Computed values

When the K–Sb pair (neutral atoms, isolated) (lowest potential curve found, separated-atom asymptote set to zero) is calculated with scalar-relativistic LDA (remark: not checked against measurements), the pair interaction energy at an interatomic distance of 2 Å is 3.210 eV, the pair interaction energy at an interatomic distance of 2.2 Å is 1.301 eV, the pair interaction energy at an interatomic distance of 2.4 Å is 0.077 eV, the pair interaction energy at an interatomic distance of 2.6 Å is -0.692 eV and the pair interaction energy at an interatomic distance of 2.8 Å is -1.248 eV.
When a system of two uncharged La atoms in free space (lowest potential curve found, separated-atom asymptote set to zero) is calculated with scalar-relativistic LDA (remark: not checked against measurements), the pair interaction energy at an interatomic distance of 0.8 Å is 767.5 eV, the pair interaction energy at an interatomic distance of 0.9 Å is 485.1 eV, the pair interaction energy at an interatomic distance of 1 Å is 319.0 eV, the pair interaction energy at an interatomic distance of 1.1 Å is 217.1 eV, the pair interaction energy at an interatomic distance of 1.2 Å is 150.3 eV and the pair interaction energy at an interatomic distance of 1.3 Å is 104.9 eV.